DFT results

Mg3NF3 [Pm-3m], neutral N vacancy, 28-atom cell, from the pure elements
functional: SevenNet-l3i5 (machine-learned potential)
defect formation enthalpy ΔHf: 5.02 eV

Li4AgCuBi2 [R3m], neutral Cu vacancy, 32-atom cell, from the pure elements
functional: DFT (PBE)
remark: doubtful
defect formation enthalpy ΔHf: -0.43 eV

In3GaAl2P6 [P-4m2], neutral Al interstitial, 24-atom cell, from the pure elements
functional: DFT (PBE)
defect formation enthalpy ΔHf: 3.15 eV

GaInSb2 [P3m1], neutral In vacancy, 36-atom cell, from the pure elements
functional: DFT (PBE)
defect formation enthalpy ΔHf: 1.84 eV